Simulation summary

GdCuMnGe2 [I-4m2], -1.2% biaxial strain in the (100) plane
functional: PBEsol
lowest optical phonon frequency at Γ (imaginary shown as negative): 104.4 cm^-1

Li3Au4Zn [P4/mmm]
functional: PBEsol
lowest optical phonon frequency at Γ (imaginary shown as negative): 52.08 cm^-1

Zr2S [P63/mmc]
functional: HSE06
density of electronic states g(E) within roughly 0.2 eV on either side of the Fermi level: 0.314 states/eV per atom

LiTaRuSn [F-43m]
functional: rMS-RPBEl
formation energy from the elements: -0.37 eV/atom

TaV2Mn [Immm]
functional: PBEsol
density of electronic states g(E) within roughly 0.2 eV on either side of the Fermi level: 0.720 states/eV per atom
avg. Fermi velocity vF: 4.084 10⁵ m/s
Voigt–Reuss–Hill shear modulus: 79.78 GPa
E_VRH: 214.2 GPa
Hill-averaged Poisson ratio: 0.343
isotropic aggregate VP: 5.649 km/s

NaPbH [P21/m]
functional: PBEsol
remark: without LO-TO splitting
top zone-centre optical mode: 1175 cm^-1

ordered Mo0.5W0.5Se1.75S0.25 [Cm], -1.5% uniaxial strain along [001]
functional: r2SCAN+D3(BJ)
lowest optical phonon frequency at Γ (imaginary shown as negative): 24.57 cm^-1

In4GaAs4Sb [I-4m2], +1.5% biaxial strain in the (001) plane
functional: HSE06
average volume per atom: 28.9 A^3/atom

copper(I) tetracyanoborate [P-43m], -3% uniaxial strain along [001]
functional: r²SCAN
lowest optical phonon frequency at Γ (imaginary shown as negative): 79.73 cm^-1
orientationally averaged electronic relative permittivity εr,∞: 3.128
isotropically averaged refractive index n(λ → ∞): 1.769
optical birefringence (extraordinary minus ordinary): -0.032

Ge3Si6C [Cm], -1.5% uniaxial strain along [001]
functional: MACE-MPA-0 (machine-learned potential)
E_strain: 1.929 meV/atom
applied uniaxial stress (σ > 0 for tension): -2.192 GPa

V3Mo [Fm-3m]
functional: r²SCAN
bulk elastic modulus: 213 GPa

ZrMoS4 [Pm]
functional: r2SCAN+D3(BJ)
formation energy from the elements: -1.24 eV/atom

HgGa2Se2Te2 [C2]
functional: HSE06
average volume per atom: 29.6 A^3/atom

Na4AgCl5 [R-3m]
functional: optPBE-vdW
formation energy from the elements: -1.76 eV/atom

ordered Cs0.5K0.5CdAs0.5P0.5 [C2/m]
functional: r2SCAN+D3(BJ)-ATM
formation energy from the elements: -0.50 eV/atom

ordered K0.5Rb0.5AgO2 [Amm2], at 5 GPa
functional: HSE06
calculated Eg (direct): 2.789 eV

CaTiIr2 [P4/mmm]
functional: PBEsol
in-plane ρλ product: 14.61 10⁻¹⁶ Ω m²
ρλ product along [001]: 9.432 10⁻¹⁶ Ω m²
Hill-averaged Poisson ratio: 0.297
isotropic aggregate VP: 4.540 km/s
vt (polycrystal): 2.437 km/s
θD from elastic constants: 317.0 K

HgZn7S7Se [P3m1]
functional: PET-OMAD-S (machine-learned potential)
formation energy from the elements: -0.72 eV/atom

ordered Na0.5Li0.5Se [P-6m2]
functional: PBEsol
average volume per atom: 21.9 A^3/atom

Ta4WN5 [P-6m2]
functional: HSE06
density of electronic states g(E) within roughly 0.2 eV on either side of the Fermi level: 0.189 states/eV per atom

rhombohedral LaCuO3, -1.2% uniaxial strain along [0001]
functional: LDA
density of electronic states g(E) within roughly 0.2 eV on either side of the Fermi level: 0.271 states/eV per atom

AgIrS2 [R3m]
functional: PBEsol
remark: without LO-TO splitting
top zone-centre optical mode: 342 cm^-1

HfTi2N [Cmmm]
functional: HSE03
density of electronic states g(E) within roughly 0.2 eV on either side of the Fermi level: 0.320 states/eV per atom
avg. Fermi velocity vF: 4.509 10⁵ m/s

Sc2HfN3 [I4/mmm]
functional: PBEsol
elastic tensor component C33: 513.7 GPa
elastic tensor component C44: 174.0 GPa
Hill-averaged Poisson ratio: 0.195
isotropic aggregate VP: 7.931 km/s
vt (polycrystal): 4.882 km/s
θD from elastic constants: 717.2 K